| Compound | Case | Theory | Remark | Result |
|---|---|---|---|---|
| (0001) surface of α-Al2O3, hydroxylated with 15.3 bridging OH per nm² | reaction O-H* + SiF4 → O-SiF3* + HF (first ligand exchange), 1.37 nm² surface cell | rev-vdW-DF2//r2SCAN+rVV10 | not checked against measurements | reaction energy (from the separated reactants to the separated products) -0.01 eV; reaction energy (from the separated reactants to the separated products, at the best site found) -0.20 eV; reaction energy (from the separated reactants to the adsorbed products, before desorption) -0.73 eV; desorption energy of the gaseous product 0.72 eV |
| Si–Si oxidation reaction between the HO2⁻ anion and the SiH2(SiH3)–SiH3 molecular cluster model of silicon in water | no extra waters treated explicitly, 1 molar etchant, oxidation in multiple steps | LC-ωPBE-D3(BJ)/SMD//B3LYP-D4 | this method missed its lab check; the change with temperature is unreliable; with so few waters the barrier may be far off | log10 of the Eyring rate per bond in s⁻¹ (80 °C, 1 mol/L of etchant) 5.3 |